AuPd [No. 166]
functional: PBEsol
average volume per atom: 16 A^3/atom

C₇Ge [No. 215], (001) in-plane biaxial strain of -1%
functional: PET-MAD-S 1.6+D3(BJ) (machine-learned potential)
average volume per atom: 7 A^3/atom

γ-N₃Nb₄ [No. 139], (001) in-plane biaxial strain of +3%
functional: PBEsol
average volume per atom: 12 A^3/atom

Fe3NiSi [P213]
functional: PBE
average volume per atom: 11 A^3/atom